Calculated properties

DFT-PBEsol run on W3Si5C8 in P3m1, #156 finished: density of states within about 0.4 eV of the Fermi level = 0.370 states/eV per atom
PET-MAD-S 1.6 (machine-learned potential) run on Y8Te3 in R-3m, #166, under 8 GPa finished: volume = 27.9 Å³/atom
PET-OMat-S (machine-learned potential) run on LuAu2 in P6/mmm, +2.4% uniaxial strain along [0001] finished: volume = 21.4 Å³/atom
DFT-PBEsol run on LiP3O8 in C2/m finished: theoretical smallest direct gap = 4.615 eV
DFT-PBEsol run on NiAg3Cu4 in Pmm2 finished: lattice constant a = 3.728 Å, lattice constant b = 3.779 Å, lattice constant c = 7.518 Å, density = 9.979 g/cm³, mean distance to the nearest neighbour = 2.595 Å
SCAN run on Al4GaAs4Sb in Imm2, #44 finished: theoretical smallest direct gap = 1.190 eV
DFT-HSE06 run on Li2Au2La in I4/mmm, #139, (001) in-plane biaxial strain of -1.6% finished: density of states within about 0.2 eV of the Fermi level = 0.409 states/eV per atom
r2SCAN+rVV10 run on WPdS2Se2 in C2/m, #12 finished: mean distance from the Pd site to its 6 nearest neighbours = 2.514 Å
DFT-PBEsol run on BAl2Sb2As in P3m1, #156 finished: elastic constant C44 = 25.93 GPa, Poisson's ratio (Hill average) = 0.328, Vickers hardness (empirical estimate) = 3.548 GPa, longitudinal speed of sound in a polycrystal = 4.545 km/s, transverse speed of sound in a polycrystal = 2.299 km/s, elastic Debye temperature = 266.6 K
DFT-HSE06 run on Hg3MnSe4 in P-43m, #215, ferromagnetic (001) planes stacked antiferromagnetically finished: theoretical band gap = 0.69 eV
DFT-PBEsol run on Pd6In2SnSb in P-6m2 finished: density of states within about 0.2 eV of the Fermi level = 0.446 states/eV per atom
Hartree-Fock run on V2Mg3O8 in R-3m, #166 finished: theoretical smallest direct gap = 13.77 eV; vs lab value: V2Mg3O8 (Cmce): optical gap 3.85 eV (fundamental absorption boundary, optical absorption)